DFT results

With r2SCAN, we obtain for Ti4GeSb2 in I4/mcm (remark: the magnetic order is undecided) a net moment of 0.00 μB per atom.
With r2SCAN, we obtain for Mg2InSbN4 in Pc a net moment of 0.00 μB per atom.